First-principles data

Formula, System, Method, Remark, Log10 of the equilibrium constant at 25 °C
the aqueous equilibrium [TeO(OH)2(H2O)] + C6H6O2 ⇌ [Te(C6H4O2)(OH)2] + 2 H2O, "ligand, in any protonation state: catecholate", ωB97M-V/C-PCM//B3LYP-D4 with no outer waters, "not checked against measurements, and ωB97M-V/SMD's mean absolute error on binding constants is 9.3 log units", 4.5